| Formula | Symmetry | Theory | Computed least direct gap [eV] | measured |
|---|---|---|---|---|
| Se4 Si1 Sr2 | #62 | HSE06 hybrid DFT | 3.44 | - |
| O4 Sn1 Zr1 | #13 | HSE06 hybrid DFT | 5.46 | - |
| Be4 N12 P6 S1 | #217 | HSE06 hybrid DFT | 5.91 | - |
| geikielite (MgTiO3) | R-3 | r2SCAN meta-GGA | 4.08 | band gap 3.7 eV (298 K) |
| Bi1 O4 Y1 | #15 | HSE06 hybrid DFT | 2.49 | - |
| Br6 Ca1 Ti1 | #5 | HSE06 hybrid DFT | 2.64 | - |
| indium vanadate-III | - | HSE06 hybrid DFT | 4.70 | - |
| Cl1 Cu3 I2 | #62 | r2SCAN+rVV10 | 1.79 | - |